Calculated properties

Within HSE03, the Si₅C₃ (112̄0) surface (P3m1, no. 156) (film 7.9 angstroms in thickness) is found to have a work function of 4.92 eV.

The (010) surface of Ba2SnGe (Amm2) (10.3 Å film) was studied in DFT (PBEsol), where its work function equals 2.72 eV.

The (11-20) surface of VCoSi (R-3m) (3.7 Å film) was studied in r2SCAN meta-GGA (remark: doubtful: the cells may be in different spin or electronic states, so their differences needn't come from the stated change), where its work function equals 4.03 eV.

Within r2SCAN meta-GGA, the Pt₃AuZn₄ (110) surface (P4/mmm, no. 123) (film 8.1 angstroms in thickness) is found to have a work function of 4.80 eV.

Within HSEsol, a thin (001)-oriented layer of ScTiSi (with a thickness of about 7 Å, orientation given in the ordered crystal's own axes) (remark: doubtful) is found to have a work function of 3.13 eV.

the Rh₂In₅ (100) surface (C2/m, no. 12) (film 13.2 angstroms in thickness) was studied in DFT (PBEsol), where its work function equals 4.42 eV.

the CuAuSn (100) surface (I4/mmm, no. 139) (film 8.2 angstroms in thickness) was studied in HSE03 (remark: doubtful: the k-mesh, or the interpolation on it, may be too coarse), where its work function equals 4.39 eV.

the HfZrAg₂ (110) surface (P4mm, no. 99) (film 4.8 angstroms in thickness) was studied in r2SCAN meta-GGA, where its work function equals 4.04 eV.

Within DFT (PBEsol), the NiPt (112̄0) surface (P3m1, no. 156) (film 4.0 angstroms in thickness) is found to have a work function of 5.02 eV.

the BaAl₂Ge₂ (101) surface (I4/mmm, no. 139) (film 8.1 angstroms in thickness) was studied in DFT (PBEsol), where its work function equals 3.95 eV.

The (010) surface of Sr2Au3Ag (Cm) (4.7 Å film) was studied in HSE06 hybrid DFT, where its work function equals 3.84 eV.

A (101) film of TaCu5 (about 10 Å thick ({301} on the underlying tetragonal axes), with Rh for the outermost Cu) was studied in DFT (PBEsol), where its work function equals 4.85 eV.

the Co₄PdNi (112̄0) surface (P6̄m2, no. 187) (film 3.8 angstroms in thickness) was studied in r2SCAN meta-GGA, where its work function equals 4.56 eV.

Within vdW-DF2, the Ti₆WAl₅ (010) surface (Cmmm, no. 65) (film 12.3 angstroms in thickness) is found to have a work function of 4.53 eV.

Within HSE06 hybrid DFT, the Au₈ZnAl₂ (001) surface (P1̄, no. 2) (film 6.6 angstroms in thickness) is found to have a work function of 4.70 eV.

The (001) surface of MgRh4Ge6 (I-42m) (13.6 Å film) was studied in DFT (PBEsol), where its work function equals 4.97 eV.

the RuCu (112̄0) surface (P6̄m2, no. 187) (film 5.2 angstroms in thickness) was studied in DFT (PBEsol), where its work function equals 4.47 eV.

Within HSE06 hybrid DFT, the MgTiAuAg (110) surface (F4̄3m, no. 216) (film 11.4 angstroms in thickness) is found to have a work function of 4.07 eV.

Within HSE06 hybrid DFT, the Hf₂TiNbN₄ (112̄0) surface (R3m, no. 160) (film 4.7 angstroms in thickness) is found to have a work function of 3.33 eV.

Within BEEF-vdW, the Zr₂BTe (112̄0) surface (P6₃/mmc, no. 194) (film 9.0 angstroms in thickness) is found to have a work function of 4.15 eV.

Within HSE06 hybrid DFT, the Sr₂PdGa₃ (112̄0) surface (P6̄m2, no. 187) (film 8.7 angstroms in thickness) is found to have a work function of 3.28 eV.

Within MS0, the IrPt₂ (101̄0) surface (P3̄m1, no. 164) (film 16.7 angstroms in thickness) is found to have a work function of 5.59 eV.

A thin (100)-oriented layer of Ta₇Mo (slab thickness ca. 9 Å, Miller indices {110} in the underlying cubic lattice, W substitution at the outermost Mo positions) was studied in HSE06 hybrid DFT, where its work function equals 4.95 eV.

the Ti₂W (110) surface (I4/mmm, no. 139) (film 6.8 angstroms in thickness) was studied in DFT (PBEsol), where its work function equals 4.68 eV.

the Zr₃N₂ (100) surface (Immm, no. 71) (film 9.8 angstroms in thickness) was studied in TM, where its work function equals 3.13 eV.

Within HSE06 hybrid DFT, the (11-20) surface of Ag2Cu5 (R-3m) (4.0 Å film) is found to have a work function of 4.18 eV.

Within r2SCAN meta-GGA, the (10-10) surface of YbMgSn (P-62m) (19.5 Å film) is found to have a work function of 3.14 eV.

The (110) surface of ScIrGa2 (Cmcm) (3.8 Å film) was studied in r²SCAN+rVV10, where its work function equals 3.93 eV.

The (001) surface of Ti2Nb (I4/mmm) (17.5 Å film) was studied in DFT (PBEsol), where its work function equals 3.43 eV.

Within HSE06 hybrid DFT, a (10-10) film of Ca3IrAl3Si2 (about 12 Å thick (on the ordered crystal's own axes), with Ba for the outermost Ca) is found to have a work function of 2.14 eV.

A thin (100)-oriented layer of CaAuZn₃ (approximately 8 Å thick, with Ag on the outermost Au sites) was studied in r2SCAN meta-GGA, where its work function equals 3.59 eV.

the YSc₄ (110) surface (I4/m, no. 87) (film 10.4 angstroms in thickness) was studied in TM, where its work function equals 3.13 eV.